Q: What does vdW-DF3-opt2 give for NiPdTl12 in I4/mmm (remark: doubtful: the cell and its end members may not have kept one structure)?
A: The energy of mixing from PdTl6 and NiTl6 in the P4/mmm structure is 0.258 meV/atom.